Computed values

MnCoPd3Pt3 in P-4m2, on the lattice of MnCoPd3Ni3; r2SCAN; net magnetic moment μ: 0.91 μ_B/atom
Hf₂ZrSnTe₈ in #10; PBE+D3(BJ); electronic density of states near the Fermi level (within about 0.4 eV): 0.362 states/eV per atom
MoSn₃S₇Te in #160; PBE; mean atomic volume: 25.2 Å^3/atom
Sr₂ZrVS₆ in #164; PBE; mean atomic volume: 23.0 Å^3/atom
BiSbSeTe₂, nanosheet; PBE; unit-cell parameter a: 4.284 Å; unit-cell edge length b: 7.441 Å; mean nearest-neighbour (NN) spacing: 2.994 Å; vertical distance between the top and bottom atoms: 7.205 Å; shortest Sb nearest-neighbour distance: 2.943 Å; largest Sb–ligand distance in the first coordination shell: 3.155 Å
Sn₄PbSTe₄ in #160; PBEsol0; computed electronic band gap: 0.85 eV
CoPdF4 in Cmmm; LAK (remark: doubtful: the run may have ended in a false, metastable or unconverged electronic or spin state); electronic density of states near the Fermi level (within about 0.2 eV): 1.718 states/eV per atom; spin polarization near the Fermi level: -23.52 %; highest spin magnetic moment among all atomic sites: 2.879 μ_B
Ge₃C in #115; PBE; C33: 168.8 GPa; C44: 79.02 GPa; VRH Poisson's ratio: 0.223; empirically estimated Vickers hardness: 9.450 GPa; vL (polycrystal): 5.689 km s⁻¹; shear sound speed (polycrystalline): 3.397 km s⁻¹